Calculated properties

Compound	Symmetry	System	Theory	Remark	Result
the Cu vacancy on Al/Cu-terminated C2/m CuAl(20-1)	-	ideal cut, cell with β = 125°	r²SCAN + transition-state theory with r²SCAN vibrations	this method missed its lab check on pure metals' adatoms; a lower path may exist; a lower form of the defect may exist; another, rearranged cut of this plane is lower; this ideal face wouldn't be stable in equilibrium	log₁₀(D$_{⊥}$ / cm² s⁻¹) of the defect at 300 °C, perpendicular to [0-10] -13.1; log10 of the surface mass-transport diffusivity δD (cm³/s) at 100 °C across [0-10], stoichiometric crystal -31.3; log10 of the surface mass-transport diffusivity δD (cm³/s) at 300 °C across [0-10], stoichiometric crystal -23.0; log10 of the surface mass-transport diffusivity δD (cm³/s) at 400 °C across [0-10], stoichiometric crystal -20.7
reaction Ti(CH3)2Cp2(g) + 2 SiH4(g) → TiSi2(s) + 6 C2H4(g)	-	-	ωB97M-V with measured sublimation enthalpies and rev-vdW-DF2's formation energy of the solid	this method missed its lab check	ΔH_298K for the reaction 0.19 eV
OH-covered monoclinic HfO$_{2}$(-111) (2.3 terminal OH nm⁻², 2.3 bridging OH nm⁻²)	-	loss peak (mostly the O-H stretch of hydrogen-bonded OH bonded to two Hf) in the infrared difference spectrum (after less before, reacting groups only, field normal to the surface, 20 cm-1 line width) of the step Mo(CO)6 → Mo(CO)5* + CO, 1.3 nm² per periodic cell	r²SCAN+rVV10	such values missed their lab check in r2SCAN+rVV10; the product may have lower forms	wave number (harmonic) 3112 cm^-1
gas-phase reaction BF3(OMe2) → BF3 + Me2O	-	-	PBE0-D3(BJ)	-	B-L bond length in the reactant (L = leaving ligand, bound through O) 1.678 Å; sum of Wiberg-Mayer bond orders to the leaving ligand 0.49; reciprocal of the compliance constant of the bond that breaks 83 N/m; q$_{Bader}$(leaving ligand) in the reactant 0.08 e; electronic dissociation energy to unrelaxed fragments 145 kJ mol⁻¹
niobium nitride	P-6m2	Ru diffusing by the vacancy mechanism, on the N sublattice, in a pair with one N vacancy	RPBE on r²SCAN geometries	not checked against measurements; may not be converged with the cell's size	binding energy of the solute–vacancy pair (positive values mean binding) 1.77 eV
antiparallel bilayer of CdI2-type PbCl2 on InSe in AbbA CbA stacking	-	registry given bottom first, anions in caps, strained to a shared lattice constant a	optB86b-vdW	not checked against measurements; sensitive to the choice of valence shells	energy difference from the AbbA BaC stacking order -0.59 meV per unit cell; interlayer separation measured between the facing planes of atoms 2.920 Å
non-crystalline AlN	-	reaction Al-N + NH3 → Al-NH2 + H-N of one molecule with one Al-N bond, at one 1.9 Å bond picked as typical, with the attacked Al bonded to 4 N, and the leaving N to 4 Al at angles of 112°, 116° and 121° to the bond, with the molecule beside it, before it reacts	r²SCAN+rVV10	a learned potential made the glass; other bonds change too	Bader charge on the attacked Al atom 2.40 e; AIM charge on the departing nitrogen atom -2.31 e; Bader effective charge of the N atom originating from the molecule -1.50 e; partial charge (Bader) on the transferred H 0.46 e
substitutional N at the O site in low-density amorphous InGaZnO$_{4}$ (ρ = 5.24 g/cm³)	-	-	DFT (r2SCAN)	a learned potential made the glass; not checked against measurements, and a related check on crystals missed	site-to-site standard deviation of the oxygen vacancy filling energy (from ½N$_{2}$, charge 0 → -1, E$_{F}$ at the conduction band minimum) 0.51 eV; site-to-site standard deviation of the oxygen vacancy filling energy (from ½N$_{2}$, charge +2 → -1, E$_{F}$ at the conduction band minimum) 0.56 eV
cadmium telluride	F-43m	intrinsic stacking fault (ISF) on (111), compressed by 3% perpendicular to the plane, with the work term for that constant stress included	LDA on r²SCAN geometries	not checked against measurements	planar fault energy 18.9 mJ/m²
gaseous GaH2(NMe3)	-	name: dihydrido(trimethylamine)gallium	binary-encounter-Bethe (BEB) theory on Hartree-Fock orbitals with an ωB97M-V threshold	not checked against measurements	total ionisation cross section σ$_{ion}$ for 50 eV electrons 13.6 Å²; total ionisation cross section σ$_{ion}$ for 70 eV electrons 14.3 Å²; total ionisation cross section σ$_{ion}$ for 100 eV electrons 13.9 Å²; total ionisation cross section σ$_{ion}$ for 200 eV electrons 11.1 Å²; total ionisation cross section σ$_{ion}$ for 500 eV electrons 6.67 Å²; total ionisation cross section σ$_{ion}$ for 1000 eV electrons 4.12 Å²
gas-phase reaction WCl2(OiPr)4 → WCl2(OiPr)3 + OiPr	-	-	r²SCAN-D4//PBE0-D3(BJ)	not checked against measurements	DH_298 (bond dissociation enthalpy) 330.9 kJ mol⁻¹
tungsten	Im-3m	substrate-free layer, 0.67 nm thick, parallel to the (110) plane, thickness: 3 atomic layers, adsorbate: H (ordered, top side only), coverage: 7 atoms/nm²	RPBE on rescaled r²SCAN geometries	this method missed its lab check on elements' work functions	mean work function φ (upper and lower surfaces) 4.61 eV